1. zinc-blende gallium arsenide, phosphorus incorporated on the gallium sublattice (P<sub>Ga</sub>), charge +1, spin 1/2, about C3v symmetry, nucleus: As with 4 Ga at 2.45 to 2.46 Å, 3.99 Å from the atom with the most spin, mean of 6 alike: r²SCAN on HSE06 geometries (remark: the isotropic part lacks core polarization; in a test radical the isotropic part was over 25% off the all-electron value) ⁷⁵As isotropic hfcc 45.9 MHz, axial hyperfine interaction parameter b for ⁷⁵As (where A∥ = a + 2b) 3.42 MHz
2. pristine surface of amorphous InGaZnO<sub>4</sub>, W atom (bonded to 6 C, and to Ga of the surface) of intact adsorbed W(CO)6, 0.86 nm⁻² coverage: r²SCAN ΔSCF on r²SCAN+rVV10 geometries (remark: its lab check passed, but had no case like this; one small patch, and a learned potential made the glass; its calibration, in a metal, may not carry over; a bond of the surface opens; less sure for a transition metal in a compound) BE(W 4f7/2) relative to E<sub>vac</sub> of the surface prior to adsorption (single-line experimental calibration) 37.98 eV
3. YRh3Si2 (Imma), r2SCAN structure, axes c < a < b: HSE06 areal ballistic conductance for transport normal to the (001) plane 0.117 ×10¹⁵ S/m², areal ballistic conductance for transport normal to the (100) plane 0.251 ×10¹⁵ S/m², areal ballistic conductance for transport normal to the (010) plane 0.121 ×10¹⁵ S/m², areal ballistic conductance for transport normal to the (110) plane 0.217 ×10¹⁵ S/m², areal ballistic conductance for transport normal to the (101) plane 0.183 ×10¹⁵ S/m², areal ballistic conductance for transport normal to the (011) plane 0.122 ×10¹⁵ S/m²
4. anatase TiO2 with 2 Y for Ti and 1 O vacancy in 24 formula units, lowest arrangement found, stress-free, space group Pm: r²SCAN+rVV10 (remark: not checked against measurements) shortest lattice parameter 3.792 Å, length of the second-longest cell vector 3.796 Å, longest lattice parameter 9.803 Å, volume per f.u. 35.28 Å³, max. displacement from ideal site 0.60 Å
5. amorphous 2:1:1 indium-gallium-zinc oxide, In atom (neighbours O at 2.04, 2.10, 2.11 and 2.18 Å; nearest metal Zn at 2.92 Å; 2.57 Å from the defect) at an O vacancy (charge +1; the missing O was bonded to 3 In and 1 Zn; nearest metals In at 2.1 Å, Zn at 2.2 Å, In at 2.2 Å, In at 2.6 Å and Ga at 3.3 Å): r2SCAN (remark: a learned potential made the glass; it may ionize in a larger cell; this form is never the stable one in HSE06) N<sub>s</sub>↑ − N<sub>s</sub>↓ in the atom's PAW sphere 0.008 electrons, atomic p spin population (PAW sphere) 0.001 electrons, d contribution to the atomic spin moment inside the PAW sphere 0.000 electrons
6. gaseous RhCp(CO)(OH2): ωB97M-V//PBE0-D3(BJ) ground-state spin multiplicity 1
7. amorphous HfO<sub>2</sub> with 6.7 OH/nm², reaction O-H* + HfCp(NMe2)3 → O-Hf(C5H5)(NMe2)2* + HNMe2 (HfCp(NMe2)3 = (cyclopentadienyl)tris(dimethylamido)hafnium) at a full inhibitor layer of butylphosphonic acid (bound by BuPO3H2 + OH* → PC4H10O3* + H2O; 3.3 per nm²), less one molecule per cell,, lateral cell area: 1.19 nm²: optB88-vdW//r²SCAN+rVV10 (remark: not checked against measurements; one patch of a glass that a learned potential made) reaction energy to the adsorbed products, relative to the separated reactants -1.51 eV, overall energy change of reaction from isolated reactants to isolated products -1.30 eV
8. the gas-phase reaction BH2(OEt) → BH(OEt) + H: ωB97M-V//PBE0-D3(BJ) (remark: not checked against measurements) ΔH<sub>diss</sub>(298 K) of the bond 439.3 kJ/mol, Gibbs free energy of reaction at 298 K and 1 bar 404 kJ/mol, Gibbs free energy of reaction at 500 K and 1 bar 379 kJ/mol, Gibbs free energy of reaction at 700 K and 1 bar 353 kJ/mol
9. methylated a-SiO<sub>2</sub> representing SiOCH, with surface densities of 2.8 nm⁻² for Si-CH<sub>3</sub> and 1.4 nm⁻² for OH, reaction O-H* + SiH3(NiPr2) → O-SiH3* + HNiPr2 (SiH3(NiPr2) = (diisopropylamino)silane), 1.45 nm² slab cell, gas phase at 10 Pa: transition-state theory on HSE06-D3(BJ)//r²SCAN+rVV10 (remark: r2SCAN+rVV10 missed its lab check on sticking probabilities; one patch of a glass that a learned potential made; the slab may have a lower form) Arrhenius activation energy at 250 °C, relative to the adsorbed state 0.36 eV, log10 k<sub>fwd</sub> (k<sub>fwd</sub> in s⁻¹, adsorbed reactant) at 250 °C 8.3, lg(k<sub>rev</sub>/s⁻¹), T = 250 °C 3.5, log10 of the reactive uptake coefficient at 250 °C -3.7
10. gas-phase dissociative ionization e⁻ + Zn(OiPr)2 → Zn(OiPr) + OiPr⁺ (rearranged) + 2 e⁻: r²SCAN-D4//ωB97X-D3(BJ) (remark: not checked against measurements) minimum energy thermochemically required for the reaction at 0 K 9.17 eV
11. gaseous BMe, name: methylboron: r²SCAN-D4//ωB97X-D3(BJ) adiabatic IE 8.35 eV
12. Si–Si bond cleavage by water in the Si cluster model Si(SiH<sub>3</sub>)F<sub>2</sub>-SiH<sub>3</sub> in the aqueous phase, 3 additional explicit water molecules, pure water, associative mechanism: ωB97M-V/SMD//B3LYP-D4 (remark: this method missed its lab check) ΔE<sub>elec</sub> of the product complex vs. separated reactants -140.7 kJ/mol
13. HF<sub>2</sub>⁻-mediated Sn–O bond cleavage in the Sn(OH)<sub>3</sub>-OSi(OH)<sub>3</sub> cluster model of tin silicate in aqueous solution, with 3 extra explicit water molecules and 1 M etchant, route where the new group first attaches to the metal: ωB97M-V/SMD//B3LYP-D4 (remark: this method missed its lab check; includes the metal's uptake of water; the metal may hold too few waters; forms with a further bridge, which can be much lower, were left out) electronic energy of the third intermediate relative to the separated reactants (with the bond whole and a new group other than water on the metal) -165.2 kJ/mol, electronic energy change from the isolated reactants to the fourth TS (cleavage of the tin–oxygen bond) -136.3 kJ/mol, ΔE<sub>elec</sub> of the product complex vs. separated reactants -170.4 kJ/mol
14. surface reaction HCO_ads → CH_ads + O_ads on single-crystal Ru(10-11): harmonic transition-state theory on r²SCAN+rVV10//rev-vdW-DF2 (remark: the same calculation in rev-vdW-DF2 missed its lab check on barriers) log10 k<sub>fwd</sub> (s⁻¹) at 200 °C 6.9, log10 k<sub>fwd</sub> (s⁻¹) at 300 °C 8.0, log10 k<sub>fwd</sub> (s⁻¹) at 400 °C 8.8, log10 of the reverse rate coefficient in s⁻¹ per surface site at 300 °C, for unit coverages of the reacting species -5.0
15. elementary step cyclo[C(CH<sub>2</sub>CH<sub>3</sub>)CH<sub>2</sub>CH<sub>2</sub>CH<sub>2</sub>CH<sub>2</sub>]* → cyclo[C(CH<sub>2</sub>CH<sub>3</sub>)CH<sub>2</sub>CH<sub>2</sub>CH<sub>2</sub>CH]* + H* on the Ir(111) surface: optB88-vdW//rev-vdW-DF2 (remark: not checked against measurements) reaction energy E<sub>rxn</sub>, non-interacting separate adsorbates -0.44 eV
16. reactant complex for Al(CH<sub>3</sub>)<sub>3</sub> + Si(OH)(NH<sub>2</sub>)<sub>3</sub> → Al(OSi(NH<sub>2</sub>)<sub>3</sub>)(CH<sub>3</sub>)<sub>2</sub> + CH<sub>4</sub> in the gas phase, singlet; second reactant: a molecular model of a silanol on nitride; surface modeled: silicon nitride: ωB97X-D3(BJ) H–C distance (bond formed in the reaction) 2.30 Å, hydrogen-carbon bond order from Mayer analysis for the bond that the reaction forms 0.06
17. gas-phase dissociation SiMe(NCO)⁺ → Si(NCO)⁺ + CH3: ωB97M-V//ωB97X-D3(BJ) (remark: not checked against measurements) energy change on dissociation at 0 K 1.61 eV
18. bare Si(100), with buckled dimers (p(2×2)), surface Si atom (bonded to 3 Si, and to C of the adsorbate; 0.3 Å below the adsorbate-free surface's top heavy atom) beside intact adsorbed RuCp2, coverage 0.85 per nm²: r²SCAN on r²SCAN+rVV10 geometries (remark: partly dissociated, with a bond stretched by over 18%) Bader effective charge of silicon in the ground state 0.79 e, Si Bader charge (core-hole state, incl. hole charge) -0.74 e
19. gaseous GeMe3(OPh), name: trimethyl(phenoxy)germane: binary-encounter-Bethe (BEB) theory on Hartree-Fock orbitals with an ωB97M-V threshold (remark: not checked against measurements) peak value of the total electron ionisation cross-section Q<sub>ion</sub> 25.4 Å², electron kinetic energy at the ionisation cross-section peak (E<sub>peak</sub>) 75 eV
20. Ni/Si-terminated NiSi(010) surface with an adsorbed SiH<sub>3</sub> layer (lattice constants b < a < c), simulation cell of 1.16 nm² in the surface plane: rev-vdW-DF2 (remark: not checked against measurements; the surface itself rearranges; at best metastable in rev-vdW-DF2) E<sub>f</sub> per adsorbate at 8.7 nm⁻² (average, referenced to SiH<sub>4</sub>(g) and H<sub>2</sub>(g)) -0.35 eV
21. the aqueous cleavage of the Si-N bond of Si(NH2)3-NHSiH3 (a cluster model of silicon nitride) by water (helped by HF), 3 further explicit waters, etchant at 1 mol/L, associative path: ωB97M-V/SMD//B3LYP-D4 (remark: this method missed its lab check; ωB97M-V's Si-N barriers are far below those from measured etch rates) Gibbs free energy of activation ΔG‡ at 25 °C for the greatest climb from the reactants or any previously reached minimum 30.1 kJ/mol, log₁₀(k<sub>TST</sub>/s⁻¹) per bond (25 °C, [etchant] = 1 M) 7.5, common logarithm of the per-bond second-order rate constant k<sub>2</sub> in L mol⁻¹ s⁻¹ (Eyring theory, 25 °C, infinite dilution) 8.2
22. combined attack of HF and H<sub>3</sub>O⁺ on a Zr(OH)<sub>2</sub>F-OZr(OH)<sub>3</sub> cluster representing ZrO<sub>2</sub> with Zr–O bond rupture in aqueous medium, reactants plus 3 explicit H2O, preformed etchant complex conc. 1 M, incoming group attaches to the metal first: LC-ωPBE-D3(BJ)/SMD//B3LYP-D4 (remark: this method missed its lab check; the metal has fewer neighbors than in many solids, so may react far more easily than its film; the metal may hold too few waters; ωB97M-V's barriers on metals are below measured ones; forms with a further bridge, which can be much lower, were left out) Gibbs free energy of activation ΔG‡ at 25 °C for the greatest climb from the reactants or any previously reached minimum 57.8 kJ/mol, log10 of the Eyring rate constant per bond (s⁻¹) at 25 °C and 1 M preassociated etchant 2.7
23. amorphous oxide of In and Ga in the atomic ratio 3:1, Ga atom (neighbours O at 1.80, 1.84 and 1.85 Å; H at 1.62 Å; nearest metal Ga at 3.15 Å; 1.62 Å from the defect) at an O vacancy holding two H (charge 0; as two H on metals; the missing O was bonded to 2 In and 2 Ga; nearest metals Ga at 2.1 Å, In at 2.1 Å, Ga at 2.2 Å, In at 2.5 Å and Ga at 3.3 Å): r²SCAN ΔSCF (remark: not checked against measurements; a learned potential made the glass) Ga 2p core-level binding energy shift relative to the Ga average in the defect-free film -0.26 eV
24. adsorbed CH<sub>3</sub>CH<sub>2</sub>CHC on Sc–Si-terminated ScSi(010) (lattice constants ordered c < a < b): rev-vdW-DF2 (remark: the program warned about an electronic state) Bader charge on the adsorbate (net) -2.06 e, work-function difference between the surface with and without the adsorbate, one adsorbate per 1.16 nm² 0.07 eV, harmonic ν<sub>max</sub> of the adsorbate 3010 1/cm